Calculated properties

the Ba2CuTeO6(010) surface (P-1) (terminated by Ba over O) was studied in r²SCAN, where its outward displacement of the outermost Ba atoms relative to the slab centre equals -0.41 Å.